Formula, Symmetry, Case, Functional, Result
low-cristobalite SiO2(101) with surface Si–CH3 species at an areal density of 4.9 nm⁻², -, surface O atom (bonded to 2 Si; 2.4 Å below the surface's top heavy atom; one of 8 alike), r2SCAN on r2SCAN+rVV10 geometries, ground-state QTAIM charge of O -1.63 e; Bader charge of O with the core hole (hole charge included) -0.91 e
alpha-Al2O3, "R-3c, no. 167", "substitutional Ga impurity at the Al site, charge 0, atom: O with 3 Al at 1.85 to 1.97 Å and 1 Ga at 1.90 Å, 1.9 Å from the defect", DFT (r2SCAN), O Bader charge q (ground state) -1.57 e; change in O Bader charge relative to the perfect crystal 0.11 e
monoclinic HfO2, -, "vacancy–Si defect pair (V_O–Si_Hf), charge +2, on the O site with 3 Hf at 2.04 to 2.14 Å and the O site with 4 Hf at 2.14 to 2.25 Å", DFT (r2SCAN), Bader atomic charge at a single O site (distance to defect centre: 0.4 Å) -1.52 e; Bader atomic charge at a single Hf site (distance to defect centre: 2.3 Å) 2.63 e; Bader atomic charge at a single O site (distance to defect centre: 2.3 Å) -1.49 e; Bader atomic charge at a single O site (distance to defect centre: 2.5 Å) -1.49 e; Bader atomic charge at a single O site (distance to defect centre: 2.6 Å) -1.28 e; Bader atomic charge at a single O site (distance to defect centre: 2.7 Å) -1.51 e